Calculated properties

Q: What does DFT (r2SCAN) give for Ti8O13 [R-3, No. 148]?
A: The volume is 11 Å³ per atom.

Task: estimate the hybrid DFT (HSE06) result for BiInTe [P-3m1].
Answer: volume 38 Å³ per atom